Task: estimate the r2SCAN result for rhombohedral Cu₃NbSe₃Te (R3m, rhombohedral).
Answer: computed band gap 1.35 eV

Q: What does HSE06 give for orthorhombic FeRbS₂ (Immm, orthorhombic)?
A: The computed band gap is 2.42 eV.

Task: estimate the TASK result for tetragonal BeCrO₄ (I4̄, tetragonal).
Answer: computed band gap 3.10 eV

Task: estimate the optB86b-vdW result for Pd(NH2)2 (Immm).
Answer: computed band gap 2.40 eV